r²SCAN run on YLuAl2O6 (space group R3) (remark: doubtful) finished: hole mass (harmonic mean over directions) = 1.763 m_e
PET-OMAD-S (machine-learned potential) run on GeSb2Se2Te2 (space group I-4m2) (remark: without LO-TO splitting) finished: highest zone-center phonon frequency = 134 cm⁻¹
rSCAN run on TaSi2CGe2 (space group P3m1, No. 156) finished: density of states within about 0.4 eV of the Fermi level = 0.342 states/eV per atom
GGA-PBEsol run on VNbO4 (space group Cmmm, No. 65), -1.6% (001) biaxial strain finished: volume = 10.6 Å³ per atom